Within GGA-PBEsol, LaAg2GaS4 (I-4) is found to have an elastic constant C44 of 0.25 GPa.
Within PET-OMat-S (machine-learned potential), NaLi2LaSb2 (P-3m1) is found to have an elastic constant C44 of 31.73 GPa, a Poisson's ratio νH in the Hill approximation of 0.188, an isotropic aggregate VP of 4.059 km s⁻¹, a S-wave velocity of the polycrystalline material of 2.515 km s⁻¹ and a Debye temperature from elastic wave velocities of 283.3 K.
Mg2Pd3Zn (P4/mmm) was studied in MACE-MPA-0 (machine-learned potential) (remark: doubtful: it relaxed to a cell whose proportions differ from the given one's by over 8%), where its elastic constant C44 equals 61.88 GPa, its Poisson's ratio νH in the Hill approximation equals 0.347, its isotropic aggregate VP equals 4.293 km s⁻¹, its S-wave velocity of the polycrystalline material equals 2.078 km s⁻¹ and its Debye temperature from elastic wave velocities equals 278.9 K.
Within PET-OMat-S (machine-learned potential), GaAl2B2Sb5 (R3m) is found to have an elastic constant C44 of 30.12 GPa, a Poisson's ratio νH in the Hill approximation of 0.259, a Vickers hardness (empirical model) of 5.044 GPa, an isotropic aggregate VP of 4.552 km s⁻¹, a S-wave velocity of the polycrystalline material of 2.596 km s⁻¹ and a Debye temperature from elastic wave velocities of 292.7 K.
Within GGA-PBEsol, AuCuIn2Te4 (I-42m) is found to have an elastic constant C44 of 24.78 GPa, a Poisson's ratio νH in the Hill approximation of 0.342, an isotropic aggregate VP of 3.337 km s⁻¹, a S-wave velocity of the polycrystalline material of 1.635 km s⁻¹ and a Debye temperature from elastic wave velocities of 173.9 K.
Zr2AgAl (P4/mmm) was studied in PET-MAD-S 1.6 (machine-learned potential), where its elastic constant C44 equals 70.99 GPa, its Poisson's ratio νH in the Hill approximation equals 0.319, its isotropic aggregate VP equals 4.832 km s⁻¹, its S-wave velocity of the polycrystalline material equals 2.490 km s⁻¹ and its Debye temperature from elastic wave velocities equals 308.9 K.
Within SevenNet-l3i5 (machine-learned potential), TiAl2Si (I4/mmm) is found to have an elastic constant C44 of 32.26 GPa, a Poisson's ratio νH in the Hill approximation of 0.372, an isotropic aggregate VP of 6.459 km s⁻¹, a S-wave velocity of the polycrystalline material of 2.917 km s⁻¹ and a Debye temperature from elastic wave velocities of 395.9 K.
Within GGA-PBEsol, Li2CoSnS4 (I-42m) is found to have an elastic constant C44 of 19.38 GPa, a largest single-site spin moment (m_max) of 2.140 μ_B, a Poisson's ratio νH in the Hill approximation of 0.336, an isotropic aggregate VP of 4.588 km s⁻¹, a S-wave velocity of the polycrystalline material of 2.279 km s⁻¹ and a Debye temperature from elastic wave velocities of 279.4 K.
Within PET-MAD-S 1.6 (machine-learned potential), WRh2Al (P4/mmm) is found to have an elastic constant C44 of 135.4 GPa, a Poisson's ratio νH in the Hill approximation of 0.269, an isotropic aggregate VP of 5.481 km s⁻¹, a S-wave velocity of the polycrystalline material of 3.083 km s⁻¹ and a Debye temperature from elastic wave velocities of 424.2 K.
Ca2MoInN (P4/mmm) was studied in PET-OMat-S (machine-learned potential), where its elastic constant C44 equals 59.56 GPa, its Poisson's ratio νH in the Hill approximation equals 0.267, its isotropic aggregate VP equals 5.076 km s⁻¹, its S-wave velocity of the polycrystalline material equals 2.864 km s⁻¹ and its Debye temperature from elastic wave velocities equals 347.6 K.
Lu6TeS12 (R-3) was studied in PET-OMat-S (machine-learned potential), where its elastic constant C44 equals 16.50 GPa, its Poisson's ratio νH in the Hill approximation equals 0.404, its isotropic aggregate VP equals 3.798 km s⁻¹, its S-wave velocity of the polycrystalline material equals 1.524 km s⁻¹ and its Debye temperature from elastic wave velocities equals 181.1 K.
Within MACE-MPA-0 (machine-learned potential), InGa3Al4Sb8 (R3m) is found to have an elastic constant C44 of 20.54 GPa, a Poisson's ratio νH in the Hill approximation of 0.292, a Vickers hardness (empirical model) of 3.601 GPa, an isotropic aggregate VP of 4.122 km s⁻¹, a S-wave velocity of the polycrystalline material of 2.236 km s⁻¹ and a Debye temperature from elastic wave velocities of 237.5 K.
ordered CdSe0.8Te0.2 (I4/mmm) was studied in PET-MAD-S 1.6 (machine-learned potential), where its elastic constant C44 equals 27.09 GPa, its Poisson's ratio νH in the Hill approximation equals 0.288, its isotropic aggregate VP equals 3.770 km s⁻¹, its S-wave velocity of the polycrystalline material equals 2.056 km s⁻¹ and its Debye temperature from elastic wave velocities equals 236.4 K.
Within MACE-MPA-0 (machine-learned potential), LiIrBiAsO6 (R3) is found to have an elastic constant C44 of 25.87 GPa, an ω_max(Γ) of the simulation cell of 539.1 cm⁻¹, a Poisson's ratio νH in the Hill approximation of 0.308, an isotropic aggregate VP of 4.042 km s⁻¹, a S-wave velocity of the polycrystalline material of 2.130 km s⁻¹ and a Debye temperature from elastic wave velocities of 304.0 K.
Y2SbSe (R-3m) was studied in PET-OMat-S (machine-learned potential), where its elastic constant C44 equals 52.82 GPa, its Poisson's ratio νH in the Hill approximation equals 0.284, its isotropic aggregate VP equals 4.406 km s⁻¹, its S-wave velocity of the polycrystalline material equals 2.418 km s⁻¹ and its Debye temperature from elastic wave velocities equals 267.7 K.
Ta2Ni3Rh (R-3m) was studied in HSE, where its elastic constant C44 equals 100.5 GPa, its Poisson's ratio νH in the Hill approximation equals 0.332, its isotropic aggregate VP equals 5.271 km s⁻¹, its S-wave velocity of the polycrystalline material equals 2.642 km s⁻¹ and its Debye temperature from elastic wave velocities equals 372.6 K.
Pt3Li2 (P-3m1) was studied in PET-MAD-S 1.6 (machine-learned potential), where its elastic constant C44 equals 24.46 GPa and its Poisson's ratio νH in the Hill approximation equals 0.306.
Cd2ZnS2Te (I-4m2) was studied in SevenNet-l3i5 (machine-learned potential), where its elastic constant C44 equals 19.21 GPa, its Poisson's ratio νH in the Hill approximation equals 0.362, its isotropic aggregate VP equals 3.791 km s⁻¹, its S-wave velocity of the polycrystalline material equals 1.765 km s⁻¹ and its Debye temperature from elastic wave velocities equals 197.2 K.
Within PET-MAD-S 1.6 (machine-learned potential), CdHg3S2Te2 (R3m) is found to have an elastic constant C44 of 6.03 GPa, a Poisson's ratio νH in the Hill approximation of 0.388, an isotropic aggregate VP of 2.842 km s⁻¹, a S-wave velocity of the polycrystalline material of 1.217 km s⁻¹ and a Debye temperature from elastic wave velocities of 131.0 K.
Nb3Mo3AgAl (R3) was studied in MACE-MPA-0 (machine-learned potential), where its elastic constant C44 equals 89.64 GPa, its Poisson's ratio νH in the Hill approximation equals 0.323, its isotropic aggregate VP equals 5.409 km s⁻¹, its S-wave velocity of the polycrystalline material equals 2.768 km s⁻¹ and its Debye temperature from elastic wave velocities equals 362.0 K.
Mg2YPt2 (I4/mmm) was studied in PET-OMat-S (machine-learned potential), where its elastic constant C44 equals 13.39 GPa, its Poisson's ratio νH in the Hill approximation equals 0.391, its isotropic aggregate VP equals 3.702 km s⁻¹, its S-wave velocity of the polycrystalline material equals 1.568 km s⁻¹ and its Debye temperature from elastic wave velocities equals 193.9 K.
Within MACE-MPA-0 (machine-learned potential), LaAl2Sb (P4/mmm) is found to have an elastic constant C44 of 29.30 GPa, a Poisson's ratio νH in the Hill approximation of 0.347, an isotropic aggregate VP of 4.053 km s⁻¹, a S-wave velocity of the polycrystalline material of 1.960 km s⁻¹ and a Debye temperature from elastic wave velocities of 225.9 K.
Within PET-OMat-S (machine-learned potential), Ni2CuSi (I4/mmm) is found to have an elastic constant C44 of 100.3 GPa, a Poisson's ratio νH in the Hill approximation of 0.365, an isotropic aggregate VP of 5.899 km s⁻¹, a S-wave velocity of the polycrystalline material of 2.718 km s⁻¹ and a Debye temperature from elastic wave velocities of 409.9 K.
Within GGA-PBEsol, Hf2NbPt (Fm-3m) is found to have an elastic constant C44 of 66.80 GPa, an orientationally averaged unscreened plasma frequency of 4.571 eV, a (ρλ)_avg over directions of 9.793 10⁻¹⁶ Ω m², a Poisson's ratio νH in the Hill approximation of 0.322, an isotropic aggregate VP of 4.209 km s⁻¹ and a S-wave velocity of the polycrystalline material of 2.156 km s⁻¹.